Calculated properties

With r2SCAN+rVV10, we obtain for Ir/Ta(110) (single adatom, 1.5% biaxial tensile strain) an adatom–Ta bond length (shortest) at the most stable site of 2.45 Å, a had at the global-minimum site (zero at the clean surface's outermost atom) of 1.71 Å, a q_Bader at the most stable adsorption site of -1.23 e and a Hirshfeld spin moment (absolute value) of the adsorbed atom at its global-minimum adsorption site of 0.00 μB.